Computed values

formula, space group, case, theory, work function [eV]
Y4Ag3Zn, P4/mmm, "(110) surface, 12.6 Å film", r²SCAN+D3(BJ), 3.39
intermetallic Hf3Zn2 (101) surface, "P4/mmm, No. 123", d_slab = 6.3 Å, hybrid DFT (HSE06), 4.10
BaSr4Ca, P4/mmm, "(101) surface, 13.3 Å film", DFT (r2SCAN), 2.49
YB2C, Pbam, "(010) surface, 10.2 Å film", hybrid DFT (HSE06), 3.28